We ran r2SCAN+rVV10 on a Ti atom (bonded to 4 Br, and to 2 O of the surface) of intact adsorbed TiBr4 on am-Al₂O₃ with a surface OH concentration of 7.2 per nm² (adsorbate coverage of 0.90 per nm²) (remark: one small patch, and a learned potential made the glass; the surface is metastable, as it has a lower form; partly dissociated, with a bond stretched by over 18%; a bond of the surface opens) and found that its length of the shortest titanium–bromine bond is 2.40 Å, its maximum Ti–Br bond length is 2.85 Å, its shortest Ti–O_surf bond distance is 1.97 Å, its longest Ti–O(surf) bond length is 2.04 Å and its height z (z = 0 at the top heavy atom of the adsorbate-free surface) is 0.2 Å.